Calculated properties

According to r²SCAN+rVV10, CsCuF4 (P4/mmm) has a magnetic moment of 0.0 Bohr magnetons per atom.

At the DFT (r2SCAN) level, KLu(CO3)2 (R-3m) shows a magnetic moment of 0.0 Bohr magnetons per atom.

At the DFT (r2SCAN) level, Cu7Sb (P4/mmm) shows a magnetic moment of 0.0 Bohr magnetons per atom.

At the DFT (r2SCAN) level, zavaritskite (bismuth oxyfluoride) shows a magnetic moment of 0.0 Bohr magnetons per atom.

At the DFT (r2SCAN) level, SrPt2Ge (R-3m, No. 166) shows a magnetic moment of 0.0 Bohr magnetons per atom.

At the hybrid DFT (HSE06) level, Ti2CuAl (P4/mmm, No. 123) shows a magnetic moment of 0.5 Bohr magnetons per atom.

At the r²SCAN+rVV10 level, KLi2Sb (Pmmn, No. 59) shows a magnetic moment of 0.0 Bohr magnetons per atom.

At the DFT (r2SCAN) level, YSiH (Pnma) shows a magnetic moment of 0.0 Bohr magnetons per atom.

According to DFT (r2SCAN), TiSi5N8 (I-4) has a magnetic moment of 0.0 Bohr magnetons per atom.

According to DFT (r2SCAN), VRh (Cmmm, No. 65) (remark: the magnetic order is undecided) has a magnetic moment of 0.0 Bohr magnetons per atom.

At the r²SCAN+rVV10 level, Ba2Be3N3Cl (P321) shows a magnetic moment of 0.0 Bohr magnetons per atom.

According to DFT (r2SCAN), BaLa2ZnS5 (I4/mcm) has a magnetic moment of 0.0 Bohr magnetons per atom.

According to r²SCAN+rVV10, CsRb4SbTe (P4/mmm, No. 123) has a magnetic moment of 0.0 Bohr magnetons per atom.

At the DFT (r2SCAN) level, BaTi2O5 (barium dititanate) (C2/m, No. 12) shows a magnetic moment of 0.0 Bohr magnetons per atom.

According to r²SCAN+rVV10, NaSb5S8 (P-1, No. 2) has a magnetic moment of 0.0 Bohr magnetons per atom.

According to DFT-PBEsol, LiAl2Se3Br (Cm, No. 8) has a magnetic moment of 0.0 Bohr magnetons per atom.

At the DFT (r2SCAN) level, L21 ScCu2Al shows a magnetic moment of 0.0 Bohr magnetons per atom.

At the r²SCAN+rVV10 level, La2BiN (P4/nmm, No. 129) shows a magnetic moment of 0.0 Bohr magnetons per atom.

According to r²SCAN+rVV10, PtTeI (Pmmn, No. 59) has a magnetic moment of 0.0 Bohr magnetons per atom.

At the r²SCAN+D4 level, WS2 (tungsten disulfide) (R-3m, No. 166) shows a magnetic moment of 0.0 Bohr magnetons per atom.

At the DFT (r2SCAN) level, KNaTeO4 (Pmc2_1, No. 26) shows a magnetic moment of 0.0 Bohr magnetons per atom.

At the DFT-PBE level, TiSi (P213) shows a magnetic moment of 0.0 Bohr magnetons per atom.

According to DFT-PBE, Ca2MgTl3 (P4/mmm, No. 123) has a magnetic moment of 0.0 Bohr magnetons per atom.

At the DFT (r2SCAN) level, TbHg (Pm-3m, No. 221) (remark: 4f moments left out) shows a magnetic moment of 0.0 Bohr magnetons per atom.